{"compound": "Zr2B", "space_group": "R-3m, No. 166", "method": "r²SCAN", "G-modulus [GPa]": 65, "modulus of elasticity in tension [GPa]": 165}
{"compound": "PrCuGe", "space_group": "P63/mmc, No. 194", "system": "(10-12) surface", "method": "RPBE", "H adsorption energy (RPBE) [eV]": -0.73, "S adsorption energy (RPBE) [eV]": -2.31, "hydrogen adsorption energy minus sulfur adsorption energy calculated with the RPBE functional [eV]": 1.58}
{"compound": "CoPdSi", "space_group": "Pnma, No. 62", "method": "r²SCAN", "volume [Å^3/atom]": 12.4}
{"compound": "Nd3Ru2B2N3", "space_group": "I4/mmm, No. 139", "system": "(001) surface", "method": "r²SCAN", "surface formation energy [J m-2]": 1.05}
{"compound": "Y4Al4O11", "space_group": "P1, No. 1", "system": "Cu-on-Al substitution", "method": "the study of a defect (r²SCAN, against HSE06's band edges, with one trapped carrier's self-interaction removed)", "energy of formation of the defect with the Fermi energy at the gap centre, in the growth limit that favours it [eV]": 1.88}
{"compound": "Cd2ZnO3", "space_group": "Imm2, No. 44", "method": "DD-r²SCANH with spin-orbit coupling", "calculated band-gap energy [eV]": 1.25}
{"compound": "UNiGa5", "space_group": "P4/mmm, No. 123", "system": "(112) surface", "method": "r²SCAN", "E_vac − E_F [eV]": 4.05}
{"compound": "Rh3Pt", "space_group": "I4/mmm, No. 139", "system": "(112) surface", "method": "r²SCAN", "E_vac − E_F [eV]": 5.29}